Calculated properties

Task: estimate the HISS result for W on Hf's site in monoclinic HfO2 in P21/c (net spin 2 μB at charge 0 and 3 μB at charge -1).
Answer: mass-weighted displacement ΔQ between the charge states (0/-1) 3.67 amu^½ Å and largest displacement of an atom between the charge states (0/-1) 0.33 Å

Task: estimate the LDA result for RP Ca₂ZrO₄ ((001) film at +2% biaxial strain, space group Pbca, the ideal Ruddlesden-Popper cell's axes a ≤ b, single domain at 0 K and fixed strain) (remark: not checked against measurements).
Answer: permittivity between fields of ±1 MV/cm (normal to the film) 14.0, polarization induced by 1 MV/cm (normal to the film) 1.15 μC/cm² and energy density stored at 1 MV/cm (normal to the film) 0.57 J/cm³

Q: What does ωB97M-V//ωB97X-D3(BJ) give for the dissociative attachment process e + SiF₂I → I + SiF₂⁻ in the gas phase (remark: not checked against measurements)?
A: The thermochemical threshold energy at 0 K is 0.72 eV.

Task: estimate the LAK on r²SCAN geometries result for an In atom (neighbours O at 2.10, 2.10, 2.12, 2.21 and 2.27 Å; nearest metal Zn at 3.26 Å; 2.6 Å from the defect) at an O vacancy (charge +1; the missing O was bonded to 2 In and 2 Zn; nearest metals In at 1.8 Å, Zn at 2.3 Å, In at 2.6 Å, Zn at 3.2 Å and Zn at 3.3 Å) in a-In-Zn-O (cation ratio In:Zn = 1:3) (remark: not checked against measurements; a learned potential made the glass; it may ionize in a larger cell; the isotropic part lacks core polarization; this form is never the stable one in HSE06).
Answer: isotropic ¹¹⁵In hyperfine coupling 38.0 MHz, principal ¹¹⁵In hyperfine value (smallest in size) 32.0 MHz, principal ¹¹⁵In hyperfine value (middle in size) 33.0 MHz and principal ¹¹⁵In hyperfine value (largest in size) 51.0 MHz

Task: estimate the PBE0-D3(BJ)/SMD//B3LYP-D4 result for the aqueous oxidation of the Ge-H bond of GeH(GeH3)2-H (a cluster model of germanium) by HOCl (3 further explicit waters, etchant at 1 mol/L, one-step oxidation) (remark: this method missed its lab check; the change with temperature is unreliable; B3LYP-D4 and ωB97M-V disagree, so the saddle may be misplaced; ωB97M-V's barriers for Ge and SiGe are far above those from measured etch rates).
Answer: log10 of the Eyring rate per bond in s⁻¹ (80 °C, 1 mol/L of etchant) -2.3

Q: What does r²SCAN ΔSCF on HSE06 geometries give for an O atom (bonded to 3 Al at 1.74 to 1.89 Å; 2.5 Å from the defect's centre; 5.1 Å into the amorphous Al2O3 from the interface) at an O vacancy (charge 0; 5.2 Å into the amorphous Al2O3 from the interface) in a stack of amorphous Al₂O₃ film on amorphous InGa₃Zn₂O₈ (remark: atoms' shifts narrowly missed their lab check; one small model of the interface)?
A: The core-level O 1s binding-energy shift (relative to the same atom without the defect) is -0.09 eV.

Q: What does PBE0-D3(BJ)//ωB97X-D3(BJ) give for the gas-phase dissociation SiMe3(NC4H8) → SiMe3 + NC4H8 (ligand: pyrrolidino) (remark: not checked against measurements)?
A: The bond dissociation energy at 0 K is 3.81 eV.

Task: estimate the r²SCAN+rVV10 result for t-HfO₂:La (P42/nmc) with 6.25% La on the cation sublattice and 1.56% charge-compensating V_O on the O sublattice (in-plane cell vectors of the polar phase's (001) plane scaled by -2% biaxial strain, own orientation of lowest energy, one special quasi-random Hf₃₀La₂O₆₃ cell) (remark: the tetragonal cell is distorted, and is tetragonal only on average).
Answer: density 10.340 g/cm³ and effective polar phonon frequency 245 cm-1

Task: estimate the rev-vdW-DF2 result for the NiAl(110) slab with one Sn atom substituted at the Al site 2.1 Å below its Al/Ni-terminated surface (remark: this method missed its lab check on pure metals).
Answer: substitution energy (Sn taken from solid α-Sn, Al returned to solid Al) 1.54 eV and segregation energy (from the like site 4.2 Å deep, negative if this site is favored) -0.05 eV

Task: estimate the r²SCAN+rVV10//rev-vdW-DF2 result for the surface reaction SiHCl₂_ads → SiCl₂_ads + H_ads on single-crystal W(110) (remark: the same calculation in rev-vdW-DF2 missed its lab check; further bonds break past the saddle).
Answer: activation barrier from the adsorbed reactant 0.12 eV

Q: What does ωB97M-V//ωB97X-D3(BJ) give for the gas-phase dissociative electron attachment e⁻ + Mg(vinyl)2 → Mg(vinyl)⁻ + C2H3 (remark: not checked against measurements)?
A: The thermochemical threshold energy at 0 K is 2.15 eV.

Q: What does r²SCAN give for an O atom (bonded to 1 In, 1 Ga and 1 Zn at 1.87 to 2.11 Å) in InGaZnO₄ (amorphous, low density, 5.24 g/cm³) (defect-free, melt-quenched sample 4) (remark: such values missed their lab check; a learned potential made the glass)?
A: The quadrupole coupling C_Q of ¹⁷O is 4.36 MHz and the field-gradient asymmetry η is 0.28.

Task: estimate the HSE06 on r²SCAN+rVV10 geometries result for La in place of Zr paired with a vacancy of O at the 180° domain wall on (100) in polar orthorhombic (Pca21) ZrO2 (with the tetragonal pattern reversed and the polar layers in register, charge +1, defect at (0, 0, 0) and (0.25, -0.25, 0.25) of the non-polar parent's cell, 3-fold O site, one defect per 51 Å² of wall, wall moving with oxygen crossing the cation plane) (remark: not checked against measurements).
Answer: barrier for the same area of wall without the defect 0.079 eV

Q: What does r²SCAN+rVV10 give for the reaction [C6H4N3]* + MoO2Cl2 → Cl* + [C6H4N3]MoO2Cl at a full inhibitor layer of benzotriazole (bound by benzotriazole + OH* → C6H4N3* + H2O; 3.6 per nm²) on amorphous Al2O3 with 7.2 OH per nm² (1.11 nm² cell) (remark: not checked against measurements; one patch of a glass that a learned potential made; the slab has a lower form)?
A: The reaction energy (from the separated reactants to the adsorbed products) is -0.15 eV and the reaction energy (from the separated reactants to the separated products) is 0.87 eV.

Q: What does r²SCAN give for an O atom (bonded to 1 In and 1 Ga at 1.79 to 2.01 Å) in amorphous In-Ga-Zn oxide (In:Ga:Zn = 4:2:3) (defect-free, quenched sample 4) (remark: such values missed their lab check; a learned potential made the glass; the sign means little, as η is near 1)?
A: The quadrupole coupling C_Q of ¹⁷O is -5.12 MHz and the field-gradient asymmetry η is 0.97.

Q: What does r²SCAN give for O vacancy near the amorphous Al₂O₃/amorphous SiO₂ interface (z = 1.7 Å into a-SiO₂ (z = 0 at interface 1), bonding neighbors: 2 Si) (remark: one site in one model; not converged with the cell's size; the same calculation in HSE06 missed its lab check)?
A: The transition level above valence band of amorphous Al2O3 (+2/0) is 1.80 eV.

Q: What does r²SCAN+rVV10 give for Ge-doped monoclinic Hf₀.₅Zr₀.₅O₂ (P21/c) with 6.25% of cation sites substituted (in-plane cell vectors of the polar phase's (111) plane scaled by 0% biaxial strain, own orientation of lowest energy, one special quasi-random Hf₁₅Zr₁₅Ge₂O₆₄ cell) (remark: the monoclinic phase is strongly distorted)?
A: The density is 7.738 g/cm³ and the effective polar phonon frequency is 273 cm-1.

Task: estimate the ωB97X-D3(BJ) result for the association complex formed by MoO₂Br₂ and Al(C₂H₅)₃ in the gas phase before they exchange ligands to yield MoO₂(C₂H₅)Br and Al(C₂H₅)₂Br (singlet state).
Answer: entropy at 298 K and 1 bar relative to the separated reactants -179.4 J/(mol K), O-Al distance (additional bond between the two reactants) 2.05 Å, O-Al Mayer bond order (additional bond between the two reactants) 0.31 and total Hirshfeld charge on the first reactant's atoms 0.23 e

Q: What does r²SCAN+rVV10 give for a single Rh adatom on Rh(111) with 25% of the surface-layer atoms replaced by Au (remark: not checked against measurements; functionals disagree on its spin; the slab's magnetism may be an artefact; the added element's arrangement is assumed)?
A: The hopping diffusion barrier in the easiest direction is 0.603 eV.

Task: estimate the r²SCAN with HSE06 band edges result for an As-for-F substitution in rhombohedral AlF₃ (remark: such peaks were too low in GaN).
Answer: emission peak if radiative (hole capture at charge 0) 3.97 eV

Task: estimate the CCSD(T)//PBE0-D3(BJ) result for the gas-phase reaction RhF3 + NH3 → RhF2(NH2) + HF (remark: not checked against measurements; a ground state's spin is unsure; the program warned about an electronic state; a large T1 diagnostic).
Answer: reaction enthalpy at 298 K -118.9 kJ/mol

Task: estimate the CCSD(T)//ωB97X-D3(BJ) result for gaseous Se(SiH3)2 (name: bis(silyl)selenium) (remark: not checked against measurements; the ion is at best metastable).
Answer: adiabatic electron affinity -0.02 eV and anion vertical detachment energy 1.77 eV

Task: estimate the RPBE//rev-vdW-DF2 result for splitting of chemisorbed SiIN(CH₃)₂ into adsorbed SiN(CH₃)₂ and an iodine adatom on Si-terminated TaSi₂(101̄2).
Answer: activation barrier from the adsorbed reactant 0.27 eV

Q: What does ωB97M(2)//PBE0-D3(BJ) give for the gas-phase reaction SiMe3(OEt) + H2O → SiMe3(OH) + EtOH (remark: not checked against measurements; the barrier from the reactants' complex may be much higher)?
A: The activation enthalpy at 298 K (one step, from separated reactants) is 124.5 kJ/mol.